DFT results

Calculations on TiSbP3 [Pm, No. 6] with PBEsol yield an average distance from P to its 2 nearest neighbors of 2.346 Å and an average distance from Sb to its 2 nearest neighbors of 2.543 Å.

With r2SCAN, we obtain for Sr2As5P [Cm, No. 8] an average distance from P to its 2 nearest neighbors of 2.328 Å and an average distance from As to its 2 nearest neighbors of 2.429 Å.

Calculations on SrP3 [C2/m, No. 12] with r2SCAN yield an average distance from P to its 2 nearest neighbors of 2.200 Å.

Calculations on CuNaRbP [P21/m, No. 11] with PBEsol yield an average distance from P to its 2 nearest neighbors of 2.223 Å.